Simulation summary

polar Pca2₁ orthorhombic HfO2, (111) orientation, -3% biaxial strain, uniform P reversal, polar ↔ spacer layer exchange / r2SCAN+rVV10 / mean anion–cation relative displacement 0.610 Å / effective anion charge averaged over the switching path -1.96 e
silicon-doped HfO2 in the polar Pca2_1 phase, Si on 6.25% of cation sites, (001) layer under equibiaxial strain of 0%, one Hf30Si2O64 special quasi-random cell, domain-wall-free switching with interchange of spacer and polar sublayers / r2SCAN+rVV10 / mean anion–cation relative displacement 0.428 Å / effective anion charge averaged over the switching path -1.91 e
wurtzite GaN alloyed with La at 16.7% of the cation sites, biaxially strained (+2%) (0001) film, single Ga40La8N48 SQS, coherent polarization reversal through the layered hexagonal phase / r2SCAN+rVV10 / mean anion–cation relative displacement 1.198 Å / effective anion charge averaged over the switching path -3.05 e
vacancy-compensated Be-doped Pca2₁ Hf0.5Zr0.5O2, Be on 3.12% of cation sites and vacancies on 1.56% of O sites, cell relaxed to zero stress, single Zr16Hf15BeO63 SQS, all units switched together through Pbcm, oxygen penetrating the cation planes / r2SCAN+rVV10 / mean anion–cation relative displacement 0.779 Å / effective anion charge averaged over the switching path -1.95 e
charge-compensated Al/Ce co-doped polar orthorhombic HfO2 (Pca2_1) with Al on 6.25% and Ce on 3.12% of cation sites and vacancies on 1.56% of O sites, cell relaxed to zero stress, single Hf29Al2CeO63 SQS, all units switched together through Pbcm, oxygen penetrating the cation planes / r2SCAN+rVV10 (remark: includes an atom's hop to another site) / mean anion–cation relative displacement 0.779 Å / effective anion charge averaged over the switching path -2.03 e
calcium- and hafnium-codoped wurtzite GaN, with 12.5% and 12.5% of cation sites occupied, respectively, σ = 0, Ga36Ca6Hf6N48 SQS (one configuration), homogeneous P reversal, wurtzite → h-BN-like → inverted wurtzite / r2SCAN+rVV10 / mean anion–cation relative displacement 1.216 Å / effective anion charge averaged over the switching path -3.03 e
vacancy-compensated Gd-doped Pca2₁ Hf0.5Zr0.5O2, Gd on 6.25% of cation sites and vacancies on 1.56% of O sites, (001)-oriented film at 0% epitaxial strain, biaxial, one Hf15Zr15Gd2O63 special quasirandom structure, uniform switching through the Pbcm phase, oxygen ions passing through the cation planes / r2SCAN+rVV10 / mean anion–cation relative displacement 0.704 Å / effective anion charge averaged over the switching path -2.03 e
wurtzite GaN alloyed with Lu at 8.33% of the cation sites, biaxially strained (+2%) (0001) film, single Ga44Lu4N48 SQS, coherent polarization reversal through the layered hexagonal phase / r2SCAN+rVV10 / mean anion–cation relative displacement 1.185 Å / effective anion charge averaged over the switching path -3.05 e
polar orthorhombic (Pca21) HfO2 with Sr on 3.12% of the cation sites and compensating vacancies on 1.56% of the O sites, (001) film at -1% biaxial strain, one quasi-random Hf31SrO63 cell, uniform polarization reversal through the tetragonal structure / r2SCAN+rVV10 (remark: the tetragonal structure is distorted) / mean anion–cation relative displacement 0.547 Å / effective anion charge averaged over the switching path -1.99 e
wurtzite Ga0.75Sc0.25N with La on 16.7% of the cation sites, stress-free, one quasi-random Ga28Sc12La8N48 cell, uniform polarization reversal through the layered hexagonal structure / r2SCAN+rVV10 / mean anion–cation relative displacement 1.169 Å / effective anion charge averaged over the switching path -3.00 e
wurtzite AlN with Lu on 16.7% of the cation sites, stress-free, one quasi-random Al40Lu8N48 cell, uniform polarization reversal through the layered hexagonal structure / r2SCAN+rVV10 / mean anion–cation relative displacement 1.144 Å / effective anion charge averaged over the switching path -2.99 e
wurtzite AlN alloyed with La at 16.7% of the cation sites, biaxially strained (-2%) (0001) film, single Al40La8N48 SQS, coherent polarization reversal through the layered hexagonal phase / r2SCAN+rVV10 / mean anion–cation relative displacement 1.298 Å / effective anion charge averaged over the switching path -2.91 e
polar orthorhombic (Pca2_1) Hf0.5Zr0.5O2, W on 6.25% of cation sites, compensating cation vacancies on 3.12% of cation sites, cell relaxed to zero stress, single Zr15Hf14W2O64 SQS, all units switched together through Pbcm, oxygen penetrating the cation planes / r2SCAN+rVV10 / mean anion–cation relative displacement 0.682 Å / effective anion charge averaged over the switching path -2.05 e
calcium- and zirconium-codoped wurtzite GaN, with 12.5% and 12.5% of cation sites occupied, respectively, σ = 0, Ga36Ca6Zr6N48 SQS (one configuration), homogeneous P reversal, wurtzite → h-BN-like → inverted wurtzite / r2SCAN+rVV10 / mean anion–cation relative displacement 1.211 Å / effective anion charge averaged over the switching path -3.03 e
wurtzite AlN doped with Si (6.25% of cation sites), charge-compensated by cation vacancies (2.08% of cation sites), σ = 0, Al44Si3N48 SQS (one configuration), homogeneous P reversal, wurtzite → h-BN-like → inverted wurtzite / r2SCAN+rVV10 / mean anion–cation relative displacement 1.180 Å / effective anion charge averaged over the switching path -2.98 e
charge-compensated Al/Ce co-doped polar orthorhombic HfO2 (Pca2_1) with Al on 12.5% and Ce on 6.25% of cation sites and vacancies on 3.12% of O sites, cell relaxed to zero stress, single Hf26Al4Ce2O62 SQS, all units switched together through Pbcm, oxygen penetrating the cation planes / r2SCAN+rVV10 / mean anion–cation relative displacement 0.838 Å / effective anion charge averaged over the switching path -2.05 e
vacancy-compensated Bi-doped Pca2₁ ZrO2, Bi on 18.8% of cation sites and vacancies on 4.69% of O sites, cell relaxed to zero stress, single Zr26Bi6O61 SQS, all units switched together through Pbcm, oxygen penetrating the cation planes / r2SCAN+rVV10 (remark: a more distorted form of the stress-free polar phase is lower) / mean anion–cation relative displacement 0.741 Å / effective anion charge averaged over the switching path -2.10 e
HfO2 (polar orthorhombic, No. 29) doped with Al and Nb on 12.5% and 12.5% of the cation sites respectively, cell relaxed to zero stress, single Hf24Al4Nb4O64 SQS, all units switched together through Pbcm, oxygen penetrating the cation planes / r2SCAN+rVV10 / mean anion–cation relative displacement 0.844 Å / effective anion charge averaged over the switching path -2.02 e
vacancy-compensated Pb-doped Pca2₁ ZrO2, Pb on 3.12% of cation sites and vacancies on 1.56% of O sites, zero external stress, one special quasi-random Zr31PbO63 cell, domain-wall-free switching with interchange of the spacer and polar layers / r2SCAN+rVV10 / mean anion–cation relative displacement 0.545 Å / effective anion charge averaged over the switching path -1.97 e
titanium-doped HfO2 in the polar Pca2_1 phase, Ti on 25% of cation sites, zero external stress, one special quasi-random Hf24Ti8O64 cell, domain-wall-free switching with interchange of the spacer and polar layers / r2SCAN+rVV10 / mean anion–cation relative displacement 0.476 Å / effective anion charge averaged over the switching path -1.95 e
polar orthorhombic (Pca21) ZrO2 with Gd on 3.12% of the cation sites and F on 1.56% of the anion sites, stress-free, one quasi-random Zr31GdO63F cell, uniform polarization reversal with oxygen crossing the cation planes, through Pbcm / r2SCAN+rVV10 / mean anion–cation relative displacement 0.702 Å / effective anion charge averaged over the switching path -1.99 e
wurtzite GaN with Ca on 25% of the cation sites and Hf on 25% of the cation sites, stress-free, one quasi-random Ga24Ca12Hf12N48 cell, uniform polarization reversal through the layered hexagonal structure / r2SCAN+rVV10 / mean anion–cation relative displacement 1.083 Å / effective anion charge averaged over the switching path -3.10 e
polar orthorhombic (Pca21) HfO2 with Ba on 3.12% of the cation sites and compensating vacancies on 1.56% of the O sites, (111) film at +3% biaxial strain, one quasi-random Hf31BaO63 cell, uniform polarization reversal with oxygen crossing the cation planes, through Pbcm / r2SCAN+rVV10 / mean anion–cation relative displacement 0.781 Å / effective anion charge averaged over the switching path -2.06 e
charge-compensated Gd/Sc co-doped polar orthorhombic Hf0.5Zr0.5O2 (Pca2_1) with Gd on 3.12% and Sc on 3.12% of cation sites and vacancies on 1.56% of O sites, zero external stress, one special quasi-random Hf15Zr15GdScO63 cell, domain-wall-free switching with interchange of the spacer and polar layers / r2SCAN+rVV10 / mean anion–cation relative displacement 0.531 Å / effective anion charge averaged over the switching path -1.96 e
polar orthorhombic (Pca21) Hf0.5Zr0.5O2 with La on 3.12% of the cation sites, Y on 3.12% of the cation sites and compensating vacancies on 1.56% of the O sites, stress-free, one quasi-random Hf15Zr15LaYO63 cell, uniform polarization reversal through the tetragonal structure / r2SCAN+rVV10 / mean anion–cation relative displacement 0.526 Å / effective anion charge averaged over the switching path -1.96 e
charge-compensated Gd/Ce co-doped polar orthorhombic ZrO2 (Pca2_1) with Gd on 6.25% and Ce on 3.12% of cation sites and vacancies on 1.56% of O sites, cell relaxed to zero stress, single Zr29Gd2CeO63 SQS, all units switched together through Pbcm, oxygen penetrating the cation planes / r2SCAN+rVV10 / mean anion–cation relative displacement 0.736 Å / effective anion charge averaged over the switching path -2.03 e
polar orthorhombic (Pca21) ZrO2 with Ti on 6.25% of the cation sites, (001) film at -3% biaxial strain, one quasi-random Zr30Ti2O64 cell, uniform polarization reversal through the tetragonal structure / r2SCAN+rVV10 / mean anion–cation relative displacement 0.635 Å / effective anion charge averaged over the switching path -2.08 e
magnesium- and hafnium-codoped wurtzite AlN, with 25% and 25% of cation sites occupied, respectively, σ = 0, Al24Mg12Hf12N48 SQS (one configuration), homogeneous P reversal, wurtzite → h-BN-like → inverted wurtzite / r2SCAN+rVV10 / mean anion–cation relative displacement 0.999 Å / effective anion charge averaged over the switching path -3.01 e
polar orthorhombic (Pca21) ZrO2 with Ce on 6.25% of the cation sites, (111) film at -2% biaxial strain, one quasi-random Zr30Ce2O64 cell, uniform polarization reversal with the polar and spacer layers swapping roles / r2SCAN+rVV10 / mean anion–cation relative displacement 0.574 Å / effective anion charge averaged over the switching path -1.97 e
polar orthorhombic HfO2 with both Sn substitution (3.12% of cation sites) and uncompensated O-site vacancies (1.56% of O sites), cell relaxed to zero stress, single Hf31SnO63 SQS, all units switched together through Pbcm, oxygen penetrating the cation planes / r2SCAN+rVV10 / mean anion–cation relative displacement 0.682 Å / effective anion charge averaged over the switching path -2.08 e
polar o-ZrO2 co-doped with cation-site Nb (3.12%) and anion-site N (1.56%), zero external stress, one special quasi-random Zr31NbO63N cell, domain-wall-free switching with interchange of the spacer and polar layers / r2SCAN+rVV10 / mean anion–cation relative displacement 0.576 Å / effective anion charge averaged over the switching path -1.99 e
charge-compensated Gd/Ga co-doped polar orthorhombic ZrO2 (Pca2_1) with Gd on 3.12% and Ga on 3.12% of cation sites and vacancies on 1.56% of O sites, 0 GPa, one Zr30GdGaO63 quasirandom supercell, spatially uniform +P to −P switching, tetragonal pathway / r2SCAN+rVV10 / mean anion–cation relative displacement 0.452 Å / effective anion charge averaged over the switching path -1.99 e